{"compound": "Zn4Sn4Te3Se5", "space_group": "Cm", "method": "r2SCAN+rVV10", "remark": "doubtful: a label or description may not fit the structure that was computed", "total energy with respect to the Cmm2 configuration with 58% unlike-atom pairs [meV per atom]": -0.712}
{"compound": "InSbTe2", "space_group": "C2/m", "method": "r²SCAN", "mh* (harmonic average over directions) [m₀]": 0.368}
{"compound": "Pb7SnTe8", "space_group": "Fm-3m", "method": "GW (G0W0 from r2SCAN)", "calculated direct gap Eg,dir [eV]": 0.702}
{"compound": "Mg2Ge2P3As", "space_group": "C2", "method": "SCAN0", "calculated direct gap Eg,dir [eV]": 2.799}